Simulation summary

oxygen vacancy (V_O) close to the interface between amorphous HfO2 and amorphous SiO2 (model 2), 5.3 Å into the amorphous SiO2 from interface 1, total charge 0, reaction: Si-Si + H2O → Si-OH + H-Si by r2SCAN (remark: one path at one site in one model; only H's modes are counted; not checked against measurements) → zero-point energy correction to the forward activation energy, with hydrogen -0.118 eV, ΔZPE of the forward barrier for D -0.084 eV, ZPVE correction to the reverse reaction barrier with H -0.047 eV, change in reverse barrier height due to zero-point energy, D case -0.033 eV, ΔZPE of reaction for H -0.071 eV, ΔE_ZPE (reaction, D) -0.050 eV